O-terminated diamond(001)/NbTe2 interface
functional: r²SCAN
interface energy: -1.17 J/m²